{"compound": "TiAlN2", "space_group": "P3m1", "method": "r²SCAN-L", "density of states within about 0.4 eV of the Fermi energy [states/eV per atom]": 0.458}
{"compound": "InSbS₂", "space_group": "C2/m", "method": "r2SCAN meta-GGA", "enthalpy of formation [eV atom⁻¹]": -0.50}
{"compound": "Au₄B", "space_group": "R3̄m", "method": "r2SCAN meta-GGA", "atomic volume [Å³/atom]": 16.3}
{"compound": "Bi₅Ta₃In", "space_group": "P6/mmm", "method": "rMS-RPBEl", "remark": "doubtful", "density of states within about 0.2 eV of the Fermi energy [states/eV per atom]": 0.530}